DFT results

At the mBJ level, C (Fd-3m) shows a strong optical absorption onset E_onset at 10 μm⁻¹ of 6.675 eV, a spectral reflectance at 589 nm of 15.64 %, a n(589 nm) of 2.308, an optical constant k at λ = 589 nm of 0.000, a n(193 nm) of 2.822 and an optical constant k at λ = 193 nm of 0.028. Experimentally, it has a refractive index of 2.417 (diamond, average index).